DFT results

| Crystal | System | Functional | Remark | Quadrupole coupling C_Q of ¹⁷O [MHz] |
|---|---|---|---|---|
| amorphous InGaZnO4 quenched at 270 K/ps | O atom (bonded to 1 In, 1 Ga and 2 Zn at 1.91 to 2.23 Å), quenched, defect-free, sample ID 4 | r²SCAN with semicore states | such values missed their lab check; a learned potential made the glass | -1.75 |